Calculated properties

compound, functional, interlayer distance at the interface [Å]
Cu(111) on top of fluorite-structured ThO₂(110), r2SCAN+rVV10, 2.41
NiAl(110) on top of ζ-Fe2N-structured Mo₂C(101), r2SCAN+rVV10, 1.90
Os(0001) on TaN(110) (rock salt structure), r2SCAN+rVV10, 2.14
CoAl(110) on top of Al₂O₃(011̄2) (corundum type), r2SCAN+rVV10, 1.96
Cd(0001) on top of HfO₂(101) (tetragonal zirconia type), r2SCAN+rVV10, 2.60
V(110) on top of orthorhombic perovskite-structured YAlO₃(001), r2SCAN+rVV10, 1.49
Rh(001) on top of rutile-structured ZnF₂(100), r2SCAN+rVV10, 1.73
Ti(0001) on top of orthorhombic perovskite-structured LaScO₃(001), r2SCAN+rVV10, 1.25
Cu(001) on CuAlO2(01−12) (delafossite structure), r2SCAN+rVV10, 1.70
Co(0001) on top of In₂O₃(110) (bixbyite type), r2SCAN+rVV10, 1.53
W(110) on top of orthorhombic perovskite-structured LaScO₃(100), r2SCAN+rVV10, 1.61
V(110) on top of HfO₂(210) (polar orthorhombic hafnia type), r2SCAN+rVV10, 1.38
W(110) on top of X1 oxyorthosilicate-structured La₂SiO₅(1̄01), r2SCAN+rVV10, 1.82
Co(0001) on CaO(001) (rock salt structure), r2SCAN+rVV10, 2.52
W(110) on top of HfO₂(101) (tetragonal zirconia type), r2SCAN+rVV10, 1.63
Ir(001) on top of HfO₂(1̄11) (baddeleyite type), r2SCAN+rVV10, 1.57
Ag(111) on top of Sr-ended orthorhombic perovskite-structured SrHfO₃(101), r2SCAN+rVV10, 2.61
Be(0001) on top of A-type sesquioxide-structured La₂O₃(0001), r2SCAN+rVV10, 2.22
Rh(001) on top of Ca-ended orthorhombic perovskite-structured CaZrO₃(010), r2SCAN+rVV10, 2.29
Fe(110) on top of wurtzite-structured ZnO(101̄0), r2SCAN+rVV10, 1.72
TiAl(101) on top of orthorhombic perovskite-structured CaTiO₃(100), r2SCAN+rVV10, 1.28
Cr(110) on top of B-type pentoxide-structured Ta₂O₅(100), r2SCAN+rVV10, 1.66
Ir(001) on top of orthorhombic perovskite-structured LaInO₃(001), r2SCAN+rVV10, 1.52
Sn(100) on top of wolframite-structured InTaO₄(010), r2SCAN+rVV10, 2.23